Compound	Theory	Remark	Harmonic specific heat at 500 K [J/g·K]	Harmonic specific heat at 600 K [J/g·K]
amorphous Sb47Se53	r2SCAN+rVV10	a learned potential made the glass	0.249	0.250